Simulation summary

## amorphous Ga-Zn oxide (Ga:Zn = 1:1), O atom (bonded to 2 Ga and 1 Zn at 1.84 to 1.89 Å), defect-free, quenched sample 1
HSE06 on r²SCAN geometries results
remark: such values missed their lab check; a learned potential made the glass
¹⁷O NMR quadrupolar coupling parameter C_Q: 6.07 MHz

## amorphous InGaZnO4, O atom (bonded to 1 In, 1 Ga and 1 Zn; 2.73 Å from the defect) at interstitial H (charge -1; as a hydroxyl; nearest metals Zn at 2.3 Å, Ga at 2.3 Å, Ga at 2.5 Å, Ga at 2.6 Å and Zn at 2.9 Å)
r2SCAN results
remark: such values missed their lab check; a learned potential made the glass; it may ionize in a larger cell; metals trap two of the electrons, and in HSE06 such forms are almost never as stable as charge +1
¹⁷O NMR quadrupolar coupling parameter C_Q: -4.55 MHz
quadrupolar asymmetry parameter ηQ: 0.77

## amorphous In-Ga-Zn oxide (In:Ga:Zn = 3:1:1), O atom (bonded to 2 In and 1 Ga; 3.29 Å from the defect) at interstitial H (charge +1; as a hydroxyl; nearest metals In at 2.4 Å, In at 2.8 Å, Zn at 2.8 Å, In at 2.8 Å and In at 2.9 Å)
r2SCAN results
remark: such values missed their lab check; a learned potential made the glass
¹⁷O NMR quadrupolar coupling parameter C_Q: 5.08 MHz
quadrupolar asymmetry parameter ηQ: 0.34

## a-In–Ga–Zn–O with cation ratio In:Ga:Zn = 4:1:1, O atom (bonded to 2 In and 1 Ga; 2.96 Å from the defect) at interstitial H (charge -1; as H on metal; nearest metals In at 1.8 Å, In at 2.1 Å, Zn at 2.2 Å, Zn at 2.8 Å and Ga at 3.0 Å)
r2SCAN results
remark: such values missed their lab check; a learned potential made the glass; the structure isn't a minimum in HSE06; usually not the lowest form at this charge
¹⁷O NMR quadrupolar coupling parameter C_Q: 5.08 MHz
quadrupolar asymmetry parameter ηQ: 0.36